Relaxed structures from a DFT study of the etch step (*Ge)3GeF + H2O(g) + H2O(g) → (*Ge)3Ge(OH) + HF(g) + H2O(g) (H2O replacing F, with a second H2O as the proton's relay) on Ge(111), with one F on each top Ge atom

They can include metastable forms and reference structures, such as a clean host or a free molecule. Learned potentials proposed many of the starting structures, and made any amorphous part.

A slab (F9Ge54H13O2), relaxed in r2SCAN+rVV10 with the first 27 atoms held:
78
Lattice="11.9997 0 0 -5.9999 10.3921 0 0 0 27.5" pbc="T T F"
H 0 0 6
H 4 0 6
H 8 0 6
H -2 3.464 6
H 2 3.464 6
H 6 3.464 6
H -4 6.928 6
H 0 6.928 6
H 4 6.928 6
Ge 0 0 7.541
Ge 4 0 7.541
Ge 8 0 7.541
Ge -2 3.464 7.541
Ge 2 3.464 7.541
Ge 6 3.464 7.541
Ge -4 6.928 7.541
Ge 0 6.928 7.541
Ge 4 6.928 7.541
Ge 0 2.309 8.358
Ge 4 2.309 8.358
Ge 8 2.309 8.358
Ge -2 5.773 8.358
Ge 2 5.773 8.358
Ge 6 5.773 8.358
Ge -4 9.237 8.358
Ge 0 9.237 8.358
Ge 4 9.237 8.358
Ge -0.002 2.31 10.792
Ge 4.002 2.316 10.796
Ge 8.005 2.308 10.792
Ge -1.992 5.771 10.796
Ge 2.005 5.77 10.808
Ge 5.991 5.769 10.797
Ge -3.996 9.231 10.776
Ge 0.012 9.231 10.799
Ge 4.002 9.236 10.793
Ge 2.002 1.144 11.576
Ge 6.004 1.153 11.605
Ge 10.003 1.152 11.619
Ge 0.007 4.613 11.637
Ge 8.002 4.619 11.602
Ge -1.999 8.085 11.601
Ge 2.015 8.077 11.644
Ge 6.008 8.082 11.592
Ge 3.999 4.615 11.666
Ge 1.981 1.168 14.003
Ge 8.01 4.632 14.048
Ge -2.032 8.101 14.044
Ge 5.952 8.063 14.023
Ge 6 1.145 14.053
Ge 10.012 1.148 14.071
Ge -0.003 4.625 14.099
Ge 3.992 4.609 14.145
Ge 2.005 8.077 14.108
Ge 3.974 0.023 14.775
Ge 8.003 0.004 14.81
Ge 6.027 3.454 14.788
Ge 9.994 3.46 14.808
Ge 7.966 6.945 14.783
Ge -0.038 6.954 14.785
Ge -5.981 10.366 14.779
Ge 1.977 3.439 14.858
Ge 3.991 6.917 14.913
F 7.987 0.016 16.55
F 3.98 0.065 16.516
F 1.909 2.979 16.548
F 6.104 3.439 16.547
F 9.977 3.469 16.547
O 2.21 5.721 16.453
F 7.986 6.924 16.521
F -0.138 7.031 16.54
F -5.948 10.372 16.515
F 4.469 7.147 16.574
H 1.54 6.174 16.984
H 2.844 5.302 17.098
H 4.792 4.282 17.827
H 3.489 3.487 17.991
O 3.851 4.38 18.014

A slab (F9Ge54H13O2), relaxed in r2SCAN+rVV10 with the first 27 atoms held:
78
Lattice="11.9997 0 0 -5.9999 10.3921 0 0 0 27.5" pbc="T T F"
H 0 0 6
H 4 0 6
H 8 0 6
H -2 3.464 6
H 2 3.464 6
H 6 3.464 6
H -4 6.928 6
H 0 6.928 6
H 4 6.928 6
Ge 0 0 7.541
Ge 4 0 7.541
Ge 8 0 7.541
Ge -2 3.464 7.541
Ge 2 3.464 7.541
Ge 6 3.464 7.541
Ge -4 6.928 7.541
Ge 0 6.928 7.541
Ge 4 6.928 7.541
Ge 0 2.309 8.358
Ge 4 2.309 8.358
Ge 8 2.309 8.358
Ge -2 5.773 8.358
Ge 2 5.773 8.358
Ge 6 5.773 8.358
Ge -4 9.237 8.358
Ge 0 9.237 8.358
Ge 4 9.237 8.358
Ge 0.009 2.317 10.802
Ge 3.989 2.308 10.804
Ge 8.001 2.312 10.792
Ge -1.987 5.769 10.797
Ge 2.012 5.767 10.798
Ge 6.002 5.756 10.785
Ge -4.009 9.227 10.797
Ge -0.004 9.239 10.79
Ge 4.008 9.242 10.783
Ge 1.995 1.138 11.638
Ge 6 1.157 11.606
Ge 10.005 1.159 11.607
Ge 0.015 4.625 11.649
Ge 4.012 4.617 11.643
Ge 8.011 4.619 11.615
Ge -2.001 8.079 11.611
Ge 2.009 8.087 11.578
Ge 5.987 8.055 11.596
Ge 5.887 7.989 14.027
Ge 2.012 8.119 14.009
Ge 1.99 1.158 14.1
Ge 5.987 1.172 14.055
Ge 10.024 1.173 14.058
Ge 0.053 4.64 14.116
Ge 8.027 4.63 14.064
Ge 4.038 4.655 14.102
Ge -2.009 8.074 14.058
Ge 8.001 0.026 14.746
Ge 5.994 10.304 14.724
Ge -1.964 3.485 14.807
Ge 6.028 3.473 14.798
Ge 0.024 6.976 14.799
Ge 7.957 6.956 14.764
Ge -1.999 10.38 14.801
Ge 2.053 3.467 14.856
Ge 3.833 6.915 15.069
F 2.634 6.081 16.201
F -1.989 3.454 16.548
F 6.046 3.456 16.54
F 7.918 6.983 16.509
F 5.822 10.082 16.486
F 2.006 10.35 16.516
F -1.944 10.359 16.542
F 2.001 3.298 16.583
F 0.007 7.117 16.553
O 4.327 7.742 16.756
H 4.905 8.532 16.762
H 3.463 7.883 17.388
H 1.656 7.403 17.768
H 1.909 8.921 17.856
O 2.284 8.063 18.101

A slab (F9Ge54H13O2), relaxed in r2SCAN+rVV10 with the first 27 atoms held:
78
Lattice="11.9997 0 0 -5.9999 10.3921 0 0 0 27.5" pbc="T T F"
H 0 0 6
H 4 0 6
H 8 0 6
H -2 3.464 6
H 2 3.464 6
H 6 3.464 6
H -4 6.928 6
H 0 6.928 6
H 4 6.928 6
Ge 0 0 7.541
Ge 4 0 7.541
Ge 8 0 7.541
Ge -2 3.464 7.541
Ge 2 3.464 7.541
Ge 6 3.464 7.541
Ge -4 6.928 7.541
Ge 0 6.928 7.541
Ge 4 6.928 7.541
Ge 0 2.309 8.358
Ge 4 2.309 8.358
Ge 8 2.309 8.358
Ge -2 5.773 8.358
Ge 2 5.773 8.358
Ge 6 5.773 8.358
Ge -4 9.237 8.358
Ge 0 9.237 8.358
Ge 4 9.237 8.358
Ge 0.007 2.312 10.791
Ge 4.002 2.304 10.79
Ge 7.999 2.31 10.786
Ge -1.994 5.769 10.791
Ge 2.002 5.769 10.791
Ge 6.002 5.823 10.807
Ge -4.046 9.21 10.808
Ge 0.002 9.243 10.782
Ge 4.049 9.21 10.8
Ge 2.005 1.138 11.594
Ge 10.003 1.143 11.567
Ge 6.005 1.153 11.617
Ge 0.005 4.617 11.625
Ge 4.016 4.618 11.586
Ge 7.994 4.622 11.587
Ge -2.003 8.089 11.57
Ge 2.012 8.091 11.565
Ge 5.999 8.079 11.824
Ge 2.005 1.148 14.038
Ge 10.012 1.152 13.999
Ge 4.006 4.603 14.025
Ge 8.016 4.599 14.028
Ge -1.974 8.082 14.003
Ge 2.007 8.081 13.995
Ge 6.004 1.153 14.075
Ge 0.013 4.616 14.083
Ge 6.012 8.063 14.446
Ge 2.02 3.449 14.8
Ge 10.007 3.443 14.788
Ge 6.011 3.472 14.794
Ge -3.9 6.88 14.826
Ge 0.02 6.942 14.781
Ge 3.926 6.877 14.845
Ge -2.002 10.375 14.788
Ge 2.026 10.384 14.757
Ge -0.002 0.062 14.855
F 2.056 3.434 16.536
F 9.963 3.392 16.525
F 6.018 3.503 16.533
F 3.483 6.702 16.532
F -3.57 6.767 16.547
F 0.042 7.019 16.519
F -2.031 10.326 16.527
F 2.104 10.36 16.513
F -0.076 0.421 16.562
O 6.026 7.923 16.842
H 6.826 7.775 17.358
H 5.348 8.393 17.404
H 3.671 9.825 17.92
H 3.342 8.337 18.066
O 4.048 8.981 18.191

A slab (F9Ge54H13O2), relaxed in r2SCAN+rVV10 with the first 27 atoms held:
78
Lattice="11.9997 0 0 -5.9999 10.3921 0 0 0 27.5" pbc="T T F"
H 0 0 6
H 4 0 6
H 8 0 6
H -2 3.464 6
H 2 3.464 6
H 6 3.464 6
H -4 6.928 6
H 0 6.928 6
H 4 6.928 6
Ge 0 0 7.541
Ge 4 0 7.541
Ge 8 0 7.541
Ge -2 3.464 7.541
Ge 2 3.464 7.541
Ge 6 3.464 7.541
Ge -4 6.928 7.541
Ge 0 6.928 7.541
Ge 4 6.928 7.541
Ge 0 2.309 8.358
Ge 4 2.309 8.358
Ge 8 2.309 8.358
Ge -2 5.773 8.358
Ge 2 5.773 8.358
Ge 6 5.773 8.358
Ge -4 9.237 8.358
Ge 0 9.237 8.358
Ge 4 9.237 8.358
Ge 0.003 2.31 10.792
Ge 4.002 2.318 10.798
Ge 8.003 2.32 10.798
Ge -1.998 5.771 10.792
Ge 2.003 5.769 10.793
Ge 6.001 5.772 10.806
Ge -4.003 9.231 10.794
Ge 0.002 9.238 10.775
Ge 4.009 9.231 10.795
Ge 6.004 1.148 11.593
Ge 2.004 1.151 11.604
Ge 10.003 1.151 11.604
Ge 0.003 4.616 11.616
Ge 4.001 4.624 11.647
Ge 8.006 4.628 11.645
Ge -1.99 8.084 11.587
Ge 1.998 8.083 11.583
Ge 6.005 8.076 11.65
Ge 2.016 1.146 14.049
Ge 6.001 1.109 14.033
Ge -2.031 8.042 14.016
Ge 2.01 8.055 14.012
Ge 9.997 1.145 14.05
Ge 0.005 4.622 14.066
Ge 4.007 4.615 14.114
Ge 8.003 4.611 14.111
Ge 6.001 8.069 14.118
Ge 0.008 0.006 14.786
Ge -1.985 3.448 14.806
Ge 1.999 3.449 14.807
Ge 6.006 3.403 14.781
Ge -0.005 6.943 14.775
Ge -1.998 10.343 14.776
Ge 2.007 10.354 14.777
Ge 3.987 6.929 14.865
Ge 7.996 6.913 14.897
O 6.063 5.926 16.446
F 0.015 0.038 16.541
F 6.032 3.245 16.534
F -1.977 3.424 16.546
F 1.991 3.421 16.547
F 0.008 6.959 16.512
F -2.007 10.359 16.516
F 2.031 10.354 16.517
F -3.591 7.23 16.566
F 3.64 7.189 16.558
H 6.113 5.113 16.969
H 6.031 6.672 17.105
H 5.165 8.497 18.007
H 6.695 8.609 18.013
O 5.972 7.977 18.083

A slab (F8Ge54H10O), relaxed in r2SCAN+rVV10 with the first 27 atoms held:
73
Lattice="11.9997 0 0 -5.9999 10.3921 0 0 0 27.5" pbc="T T F"
H 0 0 6
H 4 0 6
H 8 0 6
H -2 3.464 6
H 2 3.464 6
H 6 3.464 6
H -4 6.928 6
H 0 6.928 6
H 4 6.928 6
Ge 0 0 7.541
Ge 4 0 7.541
Ge 8 0 7.541
Ge -2 3.464 7.541
Ge 2 3.464 7.541
Ge 6 3.464 7.541
Ge -4 6.928 7.541
Ge 0 6.928 7.541
Ge 4 6.928 7.541
Ge 0 2.309 8.358
Ge 4 2.309 8.358
Ge 8 2.309 8.358
Ge -2 5.773 8.358
Ge 2 5.773 8.358
Ge 6 5.773 8.358
Ge -4 9.237 8.358
Ge 0 9.237 8.358
Ge 4 9.237 8.358
Ge 0.003 2.307 10.794
Ge 4.003 2.31 10.797
Ge 8.002 2.309 10.794
Ge -1.998 5.772 10.794
Ge 2.005 5.764 10.789
Ge 6.001 5.773 10.794
Ge -3.998 9.234 10.797
Ge 0.001 9.237 10.792
Ge 4.011 9.238 10.789
Ge 2.005 1.152 11.618
Ge 6.005 1.152 11.619
Ge 10.003 1.153 11.614
Ge 0.003 4.616 11.613
Ge 4.006 4.618 11.624
Ge 8.002 4.618 11.614
Ge -1.995 8.08 11.619
Ge 2.01 8.077 11.58
Ge 6.004 8.078 11.625
Ge 2.007 8.079 14.012
Ge 2 1.154 14.069
Ge 6.001 1.159 14.071
Ge 10.005 1.153 14.063
Ge 0.004 4.615 14.062
Ge 3.999 4.648 14.074
Ge 7.999 4.619 14.063
Ge -2.003 8.079 14.071
Ge 5.975 8.068 14.076
Ge -1.999 3.463 14.803
Ge 2.011 3.466 14.806
Ge 5.995 3.472 14.808
Ge 0.018 6.932 14.783
Ge 7.992 6.928 14.809
Ge -1.996 10.389 14.808
Ge 2.004 10.376 14.783
Ge 6.003 10.381 14.807
Ge 3.972 6.944 14.881
F -1.993 3.459 16.54
F 1.999 3.475 16.543
F 6.016 3.456 16.545
F -3.982 6.919 16.545
F 0.134 6.953 16.522
F 2.042 10.267 16.522
F -1.988 10.384 16.545
F 5.992 10.391 16.544
O 4.044 6.912 16.647
H 3.289 7.316 17.091

A slab (F8Ge54H10O), relaxed in r2SCAN+rVV10 with the first 27 atoms held:
73
Lattice="11.9997 0 0 -5.9999 10.3921 0 0 0 27.5" pbc="T T F"
H 0 0 6
H 4 0 6
H 8 0 6
H -2 3.464 6
H 2 3.464 6
H 6 3.464 6
H -4 6.928 6
H 0 6.928 6
H 4 6.928 6
Ge 0 0 7.541
Ge 4 0 7.541
Ge 8 0 7.541
Ge -2 3.464 7.541
Ge 2 3.464 7.541
Ge 6 3.464 7.541
Ge -4 6.928 7.541
Ge 0 6.928 7.541
Ge 4 6.928 7.541
Ge 0 2.309 8.358
Ge 4 2.309 8.358
Ge 8 2.309 8.358
Ge -2 5.773 8.358
Ge 2 5.773 8.358
Ge 6 5.773 8.358
Ge -4 9.237 8.358
Ge 0 9.237 8.358
Ge 4 9.237 8.358
Ge 0.003 2.308 10.794
Ge 4.003 2.307 10.793
Ge 8.003 2.305 10.793
Ge -1.995 5.773 10.793
Ge 2 5.776 10.791
Ge 6.004 5.773 10.788
Ge -3.997 9.235 10.794
Ge 0.004 9.236 10.8
Ge 4 9.235 10.793
Ge 2.005 1.152 11.614
Ge 6.004 1.155 11.623
Ge 10.005 1.151 11.616
Ge 0.005 4.616 11.617
Ge 4.003 4.62 11.597
Ge 8.006 4.615 11.605
Ge -1.997 8.08 11.621
Ge 2.006 8.08 11.627
Ge 6.001 8.08 11.608
Ge 4.002 4.631 14.036
Ge 8.008 4.614 14.049
Ge 2.004 1.148 14.063
Ge 10.009 1.147 14.065
Ge 6.01 1.15 14.077
Ge 0.009 4.614 14.067
Ge -1.991 8.075 14.073
Ge 2.024 8.069 14.078
Ge 5.985 8.066 14.052
Ge -1.993 3.458 14.802
Ge 2.019 3.461 14.796
Ge 5.997 3.474 14.783
Ge 0.014 6.923 14.814
Ge 7.994 6.924 14.789
Ge -1.994 10.387 14.809
Ge 2.012 10.382 14.814
Ge 6.009 10.374 14.801
Ge 4.004 6.914 14.876
F 8.011 0.012 16.55
F 2.051 3.474 16.534
F 9.996 3.463 16.539
F 5.963 3.575 16.524
F -0.006 6.913 16.55
F 7.924 6.898 16.529
F -5.982 10.364 16.538
F -1.997 10.388 16.546
O 3.861 6.99 16.636
H 4.524 6.481 17.12

A slab (F8Ge54H10O), relaxed in r2SCAN+rVV10 with the first 27 atoms held:
73
Lattice="11.9997 0 0 -5.9999 10.3921 0 0 0 27.5" pbc="T T F"
H 0 0 6
H 4 0 6
H 8 0 6
H -2 3.464 6
H 2 3.464 6
H 6 3.464 6
H -4 6.928 6
H 0 6.928 6
H 4 6.928 6
Ge 0 0 7.541
Ge 4 0 7.541
Ge 8 0 7.541
Ge -2 3.464 7.541
Ge 2 3.464 7.541
Ge 6 3.464 7.541
Ge -4 6.928 7.541
Ge 0 6.928 7.541
Ge 4 6.928 7.541
Ge 0 2.309 8.358
Ge 4 2.309 8.358
Ge 8 2.309 8.358
Ge -2 5.773 8.358
Ge 2 5.773 8.358
Ge 6 5.773 8.358
Ge -4 9.237 8.358
Ge 0 9.237 8.358
Ge 4 9.237 8.358
Ge 0.003 2.308 10.794
Ge 4.003 2.31 10.797
Ge 8.001 2.309 10.794
Ge -1.998 5.772 10.794
Ge 2.005 5.764 10.789
Ge 6.001 5.773 10.794
Ge -3.998 9.234 10.797
Ge 0.001 9.237 10.792
Ge 4.011 9.238 10.789
Ge 2.005 1.152 11.618
Ge 6.005 1.152 11.62
Ge 10.003 1.153 11.613
Ge 0.003 4.616 11.614
Ge 4.006 4.618 11.624
Ge 8.002 4.618 11.614
Ge -1.995 8.08 11.618
Ge 2.01 8.077 11.581
Ge 6.004 8.078 11.624
Ge 2.006 8.078 14.013
Ge 2.001 1.154 14.069
Ge 6.002 1.159 14.072
Ge 10.005 1.153 14.062
Ge 0.004 4.615 14.063
Ge 4 4.647 14.075
Ge 7.999 4.619 14.063
Ge -2.003 8.079 14.07
Ge 5.974 8.068 14.075
Ge -1.999 3.463 14.803
Ge 2.011 3.466 14.807
Ge 5.996 3.471 14.809
Ge 0.016 6.933 14.784
Ge 7.991 6.928 14.808
Ge -1.996 10.389 14.808
Ge 2.005 10.375 14.783
Ge 6.003 10.381 14.806
Ge 3.972 6.943 14.881
F -1.993 3.458 16.54
F 1.998 3.471 16.544
F 6.017 3.456 16.545
F -3.983 6.92 16.544
F 0.125 6.954 16.523
F 2.047 10.264 16.522
F -1.988 10.383 16.545
F 5.989 10.387 16.543
O 4.035 6.891 16.647
H 3.318 7.36 17.092

A slab (F8Ge54H10O), relaxed in r2SCAN+rVV10 with the first 27 atoms held:
73
Lattice="11.9997 0 0 -5.9999 10.3921 0 0 0 27.5" pbc="T T F"
H 0 0 6
H 4 0 6
H 8 0 6
H -2 3.464 6
H 2 3.464 6
H 6 3.464 6
H -4 6.928 6
H 0 6.928 6
H 4 6.928 6
Ge 0 0 7.541
Ge 4 0 7.541
Ge 8 0 7.541
Ge -2 3.464 7.541
Ge 2 3.464 7.541
Ge 6 3.464 7.541
Ge -4 6.928 7.541
Ge 0 6.928 7.541
Ge 4 6.928 7.541
Ge 0 2.309 8.358
Ge 4 2.309 8.358
Ge 8 2.309 8.358
Ge -2 5.773 8.358
Ge 2 5.773 8.358
Ge 6 5.773 8.358
Ge -4 9.237 8.358
Ge 0 9.237 8.358
Ge 4 9.237 8.358
Ge 0.003 2.307 10.794
Ge 4.003 2.308 10.794
Ge 8.003 2.305 10.794
Ge -1.995 5.772 10.793
Ge 2.001 5.774 10.792
Ge 6.004 5.771 10.789
Ge -3.997 9.235 10.794
Ge 0.004 9.235 10.8
Ge 3.999 9.235 10.792
Ge 2.005 1.152 11.614
Ge 6.004 1.154 11.621
Ge 10.005 1.15 11.616
Ge 0.006 4.615 11.616
Ge 4.003 4.62 11.603
Ge 8.006 4.615 11.604
Ge -1.997 8.079 11.62
Ge 2.006 8.079 11.625
Ge 6.001 8.079 11.604
Ge 4.004 4.636 14.044
Ge 8.008 4.613 14.049
Ge 5.988 8.07 14.046
Ge 10.009 1.148 14.065
Ge 2.005 1.151 14.062
Ge 6.01 1.15 14.075
Ge 0.01 4.615 14.066
Ge -1.991 8.075 14.073
Ge 2.023 8.07 14.075
Ge -1.992 3.459 14.8
Ge 2.019 3.463 14.797
Ge 5.999 3.472 14.785
Ge 0.016 6.923 14.812
Ge 7.993 6.924 14.785
Ge -5.989 10.375 14.798
Ge -1.994 10.387 14.807
Ge 2.011 10.382 14.812
Ge 4.007 6.924 14.875
F 8.009 0.008 16.548
F 2.041 3.468 16.535
F 9.997 3.463 16.537
F 5.976 3.561 16.525
F -0.002 6.913 16.548
F 7.91 6.9 16.525
F -1.998 10.388 16.544
F 6.018 10.356 16.536
O 3.857 7.01 16.635
H 4.575 6.59 17.125

A slab (F8Ge54H10O), relaxed in r2SCAN+rVV10 with the first 27 atoms held:
73
Lattice="11.9997 0 0 -5.9999 10.3921 0 0 0 27.5" pbc="T T F"
H 0 0 6
H 4 0 6
H 8 0 6
H -2 3.464 6
H 2 3.464 6
H 6 3.464 6
H -4 6.928 6
H 0 6.928 6
H 4 6.928 6
Ge 0 0 7.541
Ge 4 0 7.541
Ge 8 0 7.541
Ge -2 3.464 7.541
Ge 2 3.464 7.541
Ge 6 3.464 7.541
Ge -4 6.928 7.541
Ge 0 6.928 7.541
Ge 4 6.928 7.541
Ge 0 2.309 8.358
Ge 4 2.309 8.358
Ge 8 2.309 8.358
Ge -2 5.773 8.358
Ge 2 5.773 8.358
Ge 6 5.773 8.358
Ge -4 9.237 8.358
Ge 0 9.237 8.358
Ge 4 9.237 8.358
Ge 0.003 2.305 10.794
Ge 4.004 2.307 10.793
Ge 8.003 2.308 10.794
Ge -2.001 5.772 10.793
Ge 2.001 5.771 10.789
Ge 6.005 5.776 10.792
Ge -3.998 9.235 10.799
Ge 0.004 9.235 10.794
Ge 4.006 9.235 10.793
Ge 2.006 1.154 11.621
Ge 6.005 1.152 11.615
Ge 10.003 1.151 11.616
Ge 0.002 4.614 11.605
Ge 4.006 4.62 11.6
Ge 8.002 4.616 11.618
Ge -1.994 8.079 11.618
Ge 2.008 8.078 11.606
Ge 6.003 8.08 11.626
Ge -0.001 4.611 14.05
Ge 4.003 4.636 14.039
Ge 2.023 8.066 14.049
Ge 2.003 1.15 14.074
Ge 10.001 1.147 14.066
Ge 6.007 1.153 14.065
Ge 7.998 4.614 14.069
Ge -1.997 8.076 14.069
Ge 5.988 8.069 14.077
Ge 2.014 3.472 14.783
Ge 5.988 3.466 14.798
Ge 10.003 3.457 14.803
Ge -3.998 6.924 14.812
Ge 0.018 6.922 14.786
Ge -1.991 10.387 14.807
Ge 2.003 10.373 14.8
Ge 6.003 10.383 14.811
Ge 4.009 6.921 14.877
F 0.015 0.017 16.546
F -1.977 3.461 16.539
F 5.963 3.472 16.535
F 2.048 3.567 16.522
F -3.97 6.921 16.548
F 0.098 6.902 16.526
F 2.007 10.349 16.537
F -1.98 10.381 16.544
O 4.161 7.006 16.636
H 3.442 6.586 17.126
